Simulation summary

the gas-phase dissociative electron attachment e⁻ + TeOCl2 → TeCl2⁻ + O | CCSD(T)//ωB97X-D3(BJ) (remark: not checked against measurements) | thermochemical threshold Eth(0 K): 1.15 eV